First-principles data

1. diamond cubic Si in Fd-3m, Ge on Si's site next to Zn on Si's site, charge +1, spin 3/2, about C3v symmetry, nucleus: Si with 4 Si at 2.35 to 2.36 Å, 3.82 Å from the atom with the most spin, mean of 3 alike: DD-PBE0 on HSE06 geometries (remark: the ground state is unsure; probably depends on the cell's size; sensitive to the k-mesh; the isotropic part lacks core polarization) Fermi-contact hyperfine coupling a for silicon-29 -0.21 MHz, axial component b of the ²⁹Si hyperfine tensor (A∥ = a + 2b) -1.26 MHz